Calculated properties

Calculations on Ge on Ga's site next to Mn on Ga's site in wurtzite GaN [P63mc] with HSE (remark: shallow levels aren't counted) yield a highest stable q of 2 e and a min. stable charge state of 0 e.